Calculated properties

r2SCAN+rVV10 gives intermetallic CaMgBi2 in P4/nmm, No. 129 a spectral extent of optical hyperbolicity of 1.23 eV and a mean ε2 over 800–2500 nm (interband only, no Drude term) of 2.7.
r2SCAN meta-GGA gives Ba5RhAg in P21/m an electric field gradient V_zz at Rh of -4.81 ×10²¹ V/m², a quadrupole asymmetry parameter for rhodium of 0.31, an electric field gradient V_zz at Ag of -8.02 ×10²¹ V/m² and a quadrupole asymmetry parameter for silver of 0.10.